Calculated properties

Task: estimate the DFT-PBEsol result for half-Heusler TiPtGe (+1.6% [001] uniaxial strain).
Answer: volume 17.4 Å³ per atom

Task: estimate the DFT-PBEsol result for monoclinic Hf2VN3 (P2_1/m) (treated as non-magnetic).
Answer: volume 10.5 Å³ per atom

Task: estimate the DFT-PBEsol result for HfTiNbN3 (P3m1).
Answer: volume 10.4 Å³ per atom

Task: estimate the DFT-PBEsol result for hexagonal Au2CuSn3 (P6_3/mmc) (-0.75% biaxial strain parallel to (0001)).
Answer: volume 20.8 Å³ per atom

Q: What does PET-OMAD-S (machine-learned potential) give for orthorhombic W3Hf5Si6Ge2 (Pmm2)?
A: The volume is 16.5 Å³ per atom.

Q: What does DFT (LDA) give for ScNbCo2Sb2 (R3m)?
A: The volume is 17.1 Å³ per atom.

Task: estimate the SevenNet-0 (machine-learned potential) result for tetragonal Pb2ZrHfO6 (P4/mmm).
Answer: volume 14.6 Å³ per atom

Task: estimate the DFT-PBEsol result for trigonal CuTiPSb (P3m1) (at 2 GPa).
Answer: volume 16.7 Å³ per atom